DFT results

Formula, System, Functional, Remark, Result
"Hf0.5Zr0.5O2:(Ba,W) in the polar Pca2₁ phase, on 6.25% and 6.25% of cation sites respectively", "σ = 0, Hf14Zr14Ba2W2O64 SQS (one configuration), monodomain, direction 1 = longest axis, direction 3 = +P defined from the fluorite structure", DFT (LDA), not checked against measurements, elastic tensor component C11 335 GPa; elastic tensor component C22 363 GPa; elastic tensor component C33 340 GPa; elastic tensor component C23 139 GPa; elastic tensor component C13 118 GPa; elastic tensor component C12 147 GPa
"wurtzite ZnO alloyed with Na and B at 8.33% and 8.33% of the cation sites, respectively", "zero stress, one Zn40Na4B4O48 special quasirandom structure (SQS), single-domain", DFT-HSE06, not checked against measurements, elastic tensor component C11 170 GPa; elastic tensor component C12 93 GPa; elastic tensor component C13 86 GPa; elastic tensor component C33 175 GPa; elastic tensor component C44 40 GPa
wurtzite Zn0.67Mg0.33O with Na on 8.33% of the cation sites and compensating vacancies on 4.17% of the O sites, "zero stress, one Zn28Mg16Na4O46 special quasirandom structure (SQS), single-domain", DFT-PBEsol, not checked against measurements, elastic tensor component C11 158 GPa; elastic tensor component C12 92 GPa; elastic tensor component C13 80 GPa; elastic tensor component C33 146 GPa; elastic tensor component C44 34 GPa
"polar orthorhombic (Pca2_1) HfO2, Ca on 3.12% of cation sites, compensating O vacancies on 1.56% of O sites, uncompensated O vacancies on 1.56% of O sites", "σ = 0, Hf31CaO62 SQS (one configuration), monodomain, direction 1 = longest axis, direction 3 = +P defined from the fluorite structure", DFT-HSE06, not checked against measurements, elastic tensor component C11 362 GPa; elastic tensor component C22 398 GPa; elastic tensor component C33 395 GPa; elastic tensor component C23 129 GPa; elastic tensor component C13 107 GPa; elastic tensor component C12 141 GPa
polar orthorhombic (Pca21) HfO2 with C on 3.12% of the anion sites and compensating vacancies on 3.12% of the O sites, "stress-free, Hf32C2O60 cell, single domain, axis 1 the long one and 3 along the polarization as counted from fluorite", DFT (LDA), not checked against measurements, elastic tensor component C11 419 GPa; elastic tensor component C22 398 GPa; elastic tensor component C33 391 GPa; elastic tensor component C23 139 GPa; elastic tensor component C13 137 GPa; elastic tensor component C12 172 GPa
"ZrO2:(Zn,W) in the polar Pca2₁ phase, on 6.25% and 6.25% of cation sites respectively", "σ = 0, Zr28Zn2W2O64 SQS (one configuration), monodomain, direction 1 = longest axis, direction 3 = +P defined from the fluorite structure", DFT-PBEsol, not checked against measurements, elastic tensor component C11 316 GPa; elastic tensor component C22 349 GPa; elastic tensor component C33 347 GPa; elastic tensor component C23 120 GPa; elastic tensor component C13 97 GPa; elastic tensor component C12 125 GPa
polar orthorhombic (Pca21) Hf0.5Zr0.5O2 with La on 9.38% of the cation sites and V on 9.38% of the cation sites, "stress-free, one quasi-random Hf13Zr13La3V3O64 cell, single domain, axis 1 the long one and 3 along the polarization as counted from fluorite", DFT-PBEsol, not checked against measurements; the polar phase is strongly distorted, elastic tensor component C11 188 GPa; elastic tensor component C22 295 GPa; elastic tensor component C33 308 GPa; elastic tensor component C23 113 GPa; elastic tensor component C13 61 GPa; elastic tensor component C12 76 GPa
"polar orthorhombic (Pca21) HfO2 with Ca on 3.12% of the cation sites, compensating vacancies on 1.56% of the O sites and uncompensated vacancies on 3.12% of the O sites", "stress-free, one quasi-random Hf31CaO61 cell, single domain, axis 1 the long one and 3 along the polarization as counted from fluorite", DFT-r2SCAN, not checked against measurements, elastic tensor component C11 359 GPa; elastic tensor component C22 384 GPa; elastic tensor component C33 380 GPa; elastic tensor component C23 128 GPa; elastic tensor component C13 110 GPa; elastic tensor component C12 142 GPa